DFT results

LAK on r2SCAN geometries gives an In atom (bonded to 6 O at 2.00 to 2.57 Å) in amorphous In-Ga oxide (In:Ga = 1:5) (defect-free, quenched sample 2) (remark: such values missed their lab check, which had only other elements; a learned potential made the glass) a ¹¹⁵In quadrupole coupling C_Q (eQV_zz/h) of -427 MHz.